MgZn2GaN3 (space group Cm, #8) / r2SCAN / theoretical density 5.39 g cm⁻³ / decomposition energy ΔE_d (compound minus competing phases) 25 meV atom⁻¹ / cohesive energy 3.54 eV/atom
Ta2Mo2SiB6 (space group Cmmm, #65) / r2SCAN / theoretical density 9.94 g cm⁻³ / decomposition energy ΔE_d (compound minus competing phases) 94 meV atom⁻¹ / cohesive energy 6.81 eV/atom / density of states at the Fermi level 0.29 per eV per atom